First-principles data

amorphous InGaZnO4 of low density (4.75 g/cm³), In atom (neighbours O at 2.04, 2.16 and 2.16 Å; nearest metal Zn at 2.96 Å; 1.96 Å from the defect) with the most spin in its sphere at an O vacancy (charge +1; the missing O was bonded to 2 In and 1 Zn; nearest metals In at 2.0 Å, In at 2.5 Å, Zn at 2.7 Å, Ga at 3.3 Å and In at 3.6 Å)
functional: HSE06 on r2SCAN geometries
remark: a learned potential made the glass; this form is never the stable one in HSE06
s-channel spin population in the atom's projector augmented-wave sphere: 0.171 electrons
atomic p spin population (PAW sphere): 0.091 electrons
d contribution to the atomic spin moment inside the PAW sphere: 0.001 electrons